DFT results

Q: What does r2SCAN give for Mo11Cr5 (Pm, monoclinic)?
A: The magnetisation is 0.012 T and the spin polarisation at Fermi level is 2 %.